Q: What does r²SCAN give for an O atom (bonded to 1 In and 2 Ga; 3.32 Å from the defect) at interstitial H (charge +1; as a hydroxyl; nearest metals In at 2.7 Å, In at 2.7 Å, Ga at 2.8 Å, In at 2.8 Å and In at 2.9 Å) in amorphous In-Ga oxide (In:Ga = 1:1) (remark: not checked against measurements; a learned potential made the glass; includes a lasting rearrangement of the glass; without the cell's charged background, about 0.2 eV higher per unit of positive charge; with the core hole its sign may differ)?
A: The initial-state O 1s binding-energy shift (relative to its element's mean in the defect-free film) is 0.36 eV and the initial-state O 1s binding-energy shift (relative to the same atom without the defect) is 0.07 eV.